compound & symmetry & theory & min. optical phonon freq. at Γ (imag. as negative) [cm-1] \\
\hline
SrIrF$_{6}$ & R$\bar{3}$, rhombohedral & PBEsol & 60.61 \\